Calculated properties

formula  case  functional  remark  work function of the uncoated surface [eV]
(111) face of bare aluminum  ordered monolayer of the phosphonic acid C10H6F17O3P (R-PO(OH)2 → RPO3* + H2, R = 1H,1H,2H,2H-perfluorodecyl), 2.9 molecules per nm², 1 per cell  rev-vdW-DF2  not checked against measurements  4.24
(111) face of bare iridium  ordered monolayer of the sulfonic acid C4H10O3S (R-SO3H → RSO3* + ½ H2, R = butyl), 4.49 molecules per nm², 2 per cell  optB88-vdW on rev-vdW-DF2 geometries  not checked against measurements; noisy by about 0.05 eV  5.77
(110) face of bare tantalum  ordered monolayer of the thiol C7H8S (R-SH → RS* + ½ H2, R = benzyl), 3.72 molecules per nm², 2 per cell  BEEF-vdW on rev-vdW-DF2 geometries  not checked against measurements  5.01